1. a CuInP2S6-type monolayer of AgLaP2Se6, in a form that is antipolar, with alternate rows of cells reversed, on the polar form's lattice: DFT (PBEsol) (remark: not checked against measurements) relative energy with respect to the polar structure 26.3 meV per 10-atom cell
2. amorphous multicomponent oxide with In, Ga and Zn cations in a mole ratio of 1:4:1, O atom (bonded to 3 Ga at 1.80 to 1.93 Å), defect-free, melt-quenched sample 7: HSE06 on r2SCAN geometries (remark: such values missed their lab check; a learned potential made the glass) ¹⁷O C_Q 5.55 MHz
3. monoclinic HfO2 in P21/c, N on O's site next to a vacancy of O, on the O site with 4 Hf neighbours at a mean 2.20 Å and the O site with 3 Hf neighbours at a mean 2.08 Å, net spin 1 μB at charge 0 and 0 μB at charge -1, in a metastable form at charge -1: HISS (remark: the host also self-traps holes; such values missed their lab check) luminescence band width at 0 K for capture of a hole by the defect with charge -1 0.50 eV
4. non-crystalline In-Zn oxide of metal composition In:Zn = 2:1, O atom (neighbours In at 2.14 Å (which has 5 O), In at 2.16 Å (5 O), In at 2.30 Å (6 O), In at 2.33 Å (6 O)), defect-free quenched configuration #7, spectral broadening 1 eV, measured ZnO peak used as the energy calibration standard: r2SCAN with half a core hole (remark: not checked against measurements; a learned potential made the glass) O K-edge absorption intensity at the top of peak 1 of 3 (as a cross section) 1.23 Mb, O K-edge XANES peak height (absolute cross section, 2nd of 3 peaks) 0.86 Mb, O K-edge XANES intensity at the top of peak 3 of 3 (as a cross section) 0.87 Mb
5. 4H-SiC in P63mc, Si on C's site next to Ti on Si's site, in its lowest form at each charge: HSE06 hybrid DFT (remark: not checked against measurements) hydrostatic strain-induced shift in formation energy for charge state q = 0 at ΔV/V = -1.5% 407 meV, hydrostatic strain-induced shift in formation energy for charge state q = 0 at ΔV/V = +1.5% -398 meV, formation enthalpy change of the defect in charge state 0 with -2% equibiaxial strain in the (001) plane 1285 meV, formation enthalpy change of the defect in charge state 0 with +2% equibiaxial strain in the (001) plane -1232 meV, change in defect formation energy at -1% strain under uniaxial stress along [100] for charge state 0, most favorable orientation 246 meV, change in defect formation energy at +1% strain under uniaxial stress along [100] for charge state 0, most favorable orientation -252 meV
6. interstitial K near the interface of amorphous SiO2 on amorphous InGaZnO4, 2.0 Å into the amorphous SiO2 from interface 2, bonded to 6 O at charge +1: r2SCAN meta-GGA (remark: one site in one model; shallow levels aren't counted) stable charge state across the a-InGaZnO₄ band gap 1 e
7. NiSi in Pnma, No. 62, vacancy-mediated Ir diffusion, Ir on an Si site next to an Si vacancy, the lowest-energy complex having Ir shifted to Ni's site, axis order b < a < c, μ limits set by elemental references or spontaneous vacancies, other phases excluded: RPBE on r2SCAN geometries (remark: the same calculation in r2SCAN missed its lab check; diffusion in real samples may be far faster) Ni-rich activation energy for diffusion via equilibrium vacancies 1.06 eV, Si-rich activation energy for diffusion via equilibrium vacancies 1.99 eV
8. α-cristobalite SiO2(101) with 4.9 single silanols per nm², reaction O-Zr(NEtMe)3* + H2O + H2O → O-Zr(NEtMe)2(OH)* + HNEtMe + H2O (co-reactant's ligand exchange; following O-H* + Zr(NEtMe)4 → O-Zr(NEtMe)3* + HNEtMe; the grafted Zr is bonded to one O and one OH of the surface), 1.63 nm² cell: HSE06-D3(BJ)//r2SCAN+rVV10 with a ωB97M-V cluster correction (remark: not checked against measurements) coadsorption energy of the two molecules before reaction (negative when bound) -1.23 eV